With r2SCAN+rVV10, we obtain for rock salt Al0.75Sc0.25N with Zn on 2.08% of the cation sites and O on 2.08% of the anion sites (stress-free, one quasi-random Al35Sc12ZnN47O cell) a cell volume divided by the number of cation sites of 18.19 Å³.

With r2SCAN+rVV10, we obtain for the reaction Ge-O + HF → Ge-F + H-O of one molecule with one Ge-O bond in a-GeO2 (for one 1.76 Å Ge–O bond chosen for its low-energy transition state, attacked Ge coordinated by 4 O, leaving O by 2 Ge, Ge–O–Ge angle 110°) (remark: not checked against measurements; a learned potential made the glass; other bonds change too) a relative energy ΔE of the reactant complex (free gas + empty glass = 0) of -0.71 eV.

With ωB97X-D3(BJ), we obtain for gaseous CH2(SiMe3)2⁺ (doublet, cation of: bis(trimethylsilyl)methane) a spin population (Hirshfeld) of each silicon atom of 0.11 and a Hirshfeld spin density on the CH2 group of 0.48.

Calculations on a 2-atom Rh cluster on the β-Si3N4(10-10) surface terminated by 4.5 NH2 and 4.5 NH per nm² (without surface reaction) with HSE06+D3(BJ)//r2SCAN+rVV10 (remark: the same calculation in r2SCAN+rVV10 missed its lab check; may include a change of the surface itself; an atom lies within the surface) yield an energy of the heaped or upright form less the flat-lying form of -0.19 eV.

Calculations on the reaction SiClI2* → SiI2* + Cl* on Co/Si-terminated CoSi(100) with optB88-vdW//rev-vdW-DF2 (remark: not checked against measurements) yield a ΔrE for separately adsorbed species of -0.08 eV.

Calculations on the gas-phase dissociation ZnCl2(SMe2) → ZnCl(SMe2) + Cl with r2SCAN-D4//ωB97X-D3(BJ) (remark: not checked against measurements) yield a bond dissociation energy at 0 K of 4.56 eV.

With optB88-vdW//rev-vdW-DF2, we obtain for the cyclo[CH2CH2CH2CHCH](a) → cyclo[CH2CH2CHCHCH](a) + H(a) step on a TaSi2(10-12) slab with Si termination (remark: the same calculation in rev-vdW-DF2 missed its lab check) a reaction barrier measured from the adsorbed reactant of 0.75 eV and an energy of the activated complex relative to the reactant in the gas phase of -0.27 eV.

With HSE06, we obtain for F_O in amorphous In-Ga-Zn-O (In:Ga:Zn = 1:3:6) (threefold O site in the pristine host, with Ga at 1.79 Å and Zn at 1.90 and 2.00 Å) (remark: a learned potential made the glass; not checked against measurements; one site in one model; a lower form of another sort isn't counted) an O vacancy filling energy relative to ½F2 (q = 0 empty, q = +1 filled, EF at the CBM, negative if exothermic) of -3.61 eV and an O vacancy filling energy relative to ½F2 (q = +2 empty, q = +1 filled, EF at the CBM, negative if exothermic) of -3.47 eV.

Calculations on atomic Cl adsorbed on fluorinated rutile SnO2(110), with 4.7 terminal F and 4.7 bridging F per nm² (areal density of adsorbates: 0.78 nm⁻²) with r2SCAN+rVV10 (remark: not checked against measurements; depends on the slab's thickness) yield an adsorption energy (negative if bound) of -0.26 eV and a binding energy relative to ½ Cl2 (negative = more stable than ½ Cl2) of 1.05 eV.

Calculations on the PtO⁻ + OH channel of dissociative attachment to PtO(OH) in the gas phase with B2GP-PLYP-D3(BJ)//ωB97X-D3(BJ) (remark: not checked against measurements; spin-contaminated) yield a 0 K thermochemical limit for the reaction of 1.13 eV.

With r2SCAN on r2SCAN+rVV10 geometries, we obtain for one CO2 molecule in amorphous SiBCN network in which 8% of the atoms are hydrogen (simulation cell Si28B24N54C8H10) (energetically preferred site in one glass model, centered 2.78 Å from the nearest atom of the unperturbed network, closest approach O–H at 2.41 Å) (remark: not checked against measurements; the glass is a bond-switching model; for the intact gas, which may also react with the glass) an incorporation energy relative to the isolated gas species (negative if bound) of -0.20 eV.

With LAK + Landauer transport, we obtain for the B impurity in a Σ7 [-111](321) symmetric tilt boundary of FCC Ir (interstitial solute, 3.62×10¹⁴ atoms/cm²) (remark: the same calculation in r2SCAN missed its lab check on pure metals' clean boundaries; may not be converged) a solute contribution to the specific grain boundary resistance of -0.15 fΩ m², a resistance-area product of 0.666 fΩ m², a 1 − T̄ (T̄ = mean electron transmission probability) of 56.8 % and a Landauer conductance per unit cross-sectional area of 0.8526 ×10¹⁵ S/m².

Calculations on the gas-phase dissociative ionization e⁻ + BMe2Et → BMeEt⁺ + CH3 + 2 e⁻ with PBE0-D3(BJ)//ωB97X-D3(BJ) (remark: not checked against measurements) yield a 0 K thermochemical limit for the reaction of 10.27 eV.

Calculations on interstitial H in amorphous In-Ga-Zn oxide (In:Ga:Zn = 1:4:1) (mean over sites) with DD-PBE0 (remark: a learned potential made the glass; not checked against measurements) yield a minimum single-hop proton migration barrier to another O, q = +1 of 0.71 eV.

Calculations on Hf0.5Zr0.5O2 in the tetragonal P42/nmc structure with Ca replacing 3.12% of the cations, charge-balanced by vacancies on 1.56% of the O sites (lattice-matched to the polar phase's (111) plane under -3% biaxial strain, own minimum-energy orientation, cation disorder from a single Zr16Hf15CaO63 SQS) with PBEsol (remark: not checked against measurements; the tetragonal cell is distorted, and is tetragonal only on average) yield an orientationally averaged ε∞ of 5.10.

Calculations on the B_Si–Ge_Si center in α-quartz SiO2 (charge +1, spin 1, about C1 symmetry, nucleus: B with 4 O at 1.41 to 1.46 Å, part of the defect, 1.46 Å from the atom with the most spin) with r2SCAN on HSE06 geometries (remark: HSE06, which gave the structure, may spread the hole too far; in a test radical the isotropic part was over 25% off the all-electron value) yield a ¹¹B isotropic HFCC of -18.2 MHz and a b(¹¹B) (A∥ = a + 2b) of 1.06 MHz.

Calculations on Ti in P63/mmc, no. 194 (tensile loading in the [2-1-10] direction, uniaxial stress state) with r2SCAN (remark: in r2SCAN the structure is unstable, or nearly so, even before it's strained) yield a smallest titanium–titanium separation at maximum stress between atoms that were neighbours at zero strain of 2.84 Å and a longest Ti–Ti bond length at peak stress (bonds as defined in the unstrained crystal) of 3.12 Å.

With PBEsol + Boltzmann transport with a constant mean free path, we obtain for LiIrGa2 in Fm-3m, no. 225 (crystal structure from r2SCAN) (remark: the same calculation in r2SCAN missed its lab check) a 295 K Hall concentration (unsigned, from the mean Hall coefficient) of 22.4 ×10²² cm⁻³ and a μH/λ at 295 K (mean free path λ in nm) of 0.345 cm² V⁻¹ s⁻¹.

With LAK on r2SCAN geometries, we obtain for an O atom (bonded to 1 In, 1 Ga and 1 Zn; 3.86 Å from the defect) at an O vacancy holding one H (charge +1; as H on metal; the missing O was bonded to 1 In, 1 Ga and 1 Zn; nearest metals Ga at 1.6 Å, In at 2.1 Å, Zn at 2.4 Å, Zn at 3.2 Å and Zn at 3.3 Å) in amorphous multicomponent oxide with In, Ga and Zn cations in a mole ratio of 1:1:2 (remark: such values missed their lab check; a learned potential made the glass) a ¹⁷O QCC (C_Q) of 3.86 MHz.

Calculations on an O atom (bonded to 3 Ga at 1.82 to 1.97 Å) (the lower in coupling of 2 such) in indium gallium oxide (amorphous, 1 In per 5 Ga) (sample 2, generated by quenching, no defect introduced) with LAK on r2SCAN geometries (remark: such values missed their lab check; a learned potential made the glass) yield a ¹⁷O QCC (C_Q) of 4.85 MHz.

With transition-state theory on r2SCAN+rVV10 (no better than guessing on published processes), we obtain for the initial uptake of tricarbonyl(trimethylenemethane)ruthenium after the inhibitor pyridine (100 Pa; a layer with a one-molecule gap in each cell wherever it stays) on TiSi2(001) (C54, bare) vs. SiO2 (amorphous, 4.1 OH/nm²) (precursor pressure of 10 Pa) (remark: this method missed its lab check on sticking probabilities; first steps on ideal surfaces, not a film's selectivity; one patch of a glass that a learned potential made; the limits are for a further step that takes 1 s or no time; the reference surface relaxed to a lower form; the slab has a lower form; this approach missed its lab check on selectivity; uptake on TiSi2(001) is rough) a lower end of the estimated range of log10 of the TiSi2(001) versus SiO2 uptake-rate ratio at 250 °C of -12.4, a lower end of the estimated range of log10 of the TiSi2(001) versus SiO2 uptake-rate ratio at 350 °C of -10.5, an upper estimate of the log10 relative uptake rate, TiSi2 (001) versus SiO2, at 250 °C of -10.9 and an upper estimate of the log10 relative uptake rate, TiSi2 (001) versus SiO2, at 350 °C of -7.2.

With harmonic transition-state theory on r2SCAN+rVV10//rev-vdW-DF2, we obtain for the reaction cyclo[C(CHCH)CHCHCHCHCH]* + O* → cyclo[C(CCH)CHCHCHCHCH]* + OH* on Mo(110) (remark: the same calculation in rev-vdW-DF2 missed its lab check on barriers) a lg(kf/s⁻¹) at 200 °C, site-normalised, unit coverages of -6.6, a lg(kf/s⁻¹) at 300 °C, site-normalised, unit coverages of -3.1, a lg(kf/s⁻¹) at 400 °C, site-normalised, unit coverages of -0.7 and a log10 of the backward rate constant in site⁻¹ s⁻¹ at 300 °C and unit coverages of 0.2.

With PBEsol (partly with r2SCAN force constants) + T-matrix and Boltzmann transport, we obtain for the Zn_Si defect in diamond cubic Si in Fd-3m, no. 227 (q = -2, defect density 1×10²⁰ cm⁻³, RTA at 300 K, without phonon-carrier scattering) (remark: the same calculation in r2SCAN missed its lab check on dopants that give free carriers) a ν at 50% cumulative κL of 1.5 THz and a phonon mean free path ℓ at which the normalised accumulated κ is 50% of 1700 nm.

With r2SCAN-D4//PBE0-D3(BJ), we obtain for the gas-phase reaction TiBr4 + HF → TiFBr3 + HBr (remark: not checked against measurements; the barrier from the reactants' complex may be much higher) an apparent enthalpy barrier of the single step at 298 K, relative to infinitely separated reactants of 19.9 kJ/mol.

Calculations on an anatase cell of 8 TiO2 units in which beryllium replaces 1 of the titanium atoms and fluorine replaces 2 of the oxygen atoms (lowest-energy configuration found, zero stress, space group P1, axes of the ideal anatase cell with a ≤ b) with LDA (remark: not checked against measurements; the cell is polar, so this may be a frozen ferroelectric's response; includes local shifts around the defects) yield an ionic polarization calculated from formal charges of 17.1 μC cm⁻².

Calculations on the O atom (of those within 4 Å) whose 1s level changes most at interstitial H (charge -1) in gallium zinc oxide (amorphous, 5 Ga per 1 Zn) with HSE06 ΔSCF on r2SCAN geometries (remark: not checked against measurements; a learned potential made the glass; without the cell's charged background, about 0.2 eV higher per unit of positive charge; some sites include a lasting rearrangement of the glass; most sites probably have a lower form) yield a site-averaged O 1s CLS (8 sites, site BE minus mean O BE in the defect-free film) of -0.62 eV, an O 1s BE shift vs. the defect-free film's O mean (lowest of 8 sites) of -1.02 eV, an O 1s core-level shift (CLS) from the mean O 1s BE of the defect-free film, maximum across 8 sites of -0.20 eV, a relative O 1s binding energy (O mean in the defect-free film set to zero), mean across the 3 sites with 2 Ga + 1 Zn coordination of -0.86 eV and a ΔEB(O 1s) relative to the O average in the defect-free film (mean of the 5 sites coordinated to 3 Ga) of -0.48 eV.

With r2SCAN+rVV10, we obtain for the reaction Co* + Cl* + Hhfac(g) → Co(hfac)* + HCl(g) at a top Co atom (originally bonded to 5 Cl) on CoCl2(10-14) (1.49 nm² cell) (remark: not checked against measurements) a ligand uptake energy (negative = exothermic) of 0.37 eV.

With r2SCAN+rVV10, we obtain for the vacancy left by removing a top Cu atom (originally bonded to 1 O) and putting 1 H in its place on clean Cu2O(111) surface (in-plane supercell area: 1.24 nm2) (remark: not checked against measurements; its electronic state is in doubt) a change in energy once the other metal atoms can change sites of -0.21 eV.

Calculations on [Ta(H2P2O7)(OH)3(H2O)] in aqueous solution (distorted octahedral, singlet, ligand bound by 2 phosphoryl O, protonated at phosphoryl O ×2; ligand, in any protonation state: pyrophosphate) with B3LYP-D4/C-PCM with no outer waters yield an internuclear distance between the most positively charged H and the O bonded to it of 0.975 Å, a zero point energy EZP of 307.1 kJ/mol and a co-ordination number of the tantalum centre of 6.

Calculations on the elementary step cyclo[C(CH2CH3)(O)CHCCHCH]* → cyclo[C(CH2CH3)(O)CCCHCH]* + H* on the Rh(211) surface with harmonic transition-state theory on rev-vdW-DF2 (remark: this method missed its lab check on barriers) yield a log10(k1/s⁻¹), forward step, T = 200 °C of 9.2, a log10(k1/s⁻¹), forward step, T = 300 °C of 10.0, a log10(k1/s⁻¹), forward step, T = 400 °C of 10.5 and a log10 of the backward rate constant in site⁻¹ s⁻¹ at 300 °C and unit coverages of 6.7.

With PBE0-D3(BJ)//ωB97X-D3(BJ), we obtain for the entrance-channel complex of the gas-phase RhCl(CO)2 + SiH2Cl2 → RhH(SiHCl2)Cl(CO)2 oxidative addition (S = 0) (remark: not checked against measurements) an enthalpy at 298 K with respect to the infinitely separated reactants of -74.5 kJ/mol.

Calculations on gaseous Ir(OAc)⁻ (doublet, rearranged, anion of: (acetato)iridium) with ωB97X-D3(BJ) (remark: a ground state's spin is unsure) yield an Ir partial atomic charge (Hirshfeld) of -0.42 e and a Hirshfeld atomic spin population of iridium of 1.00.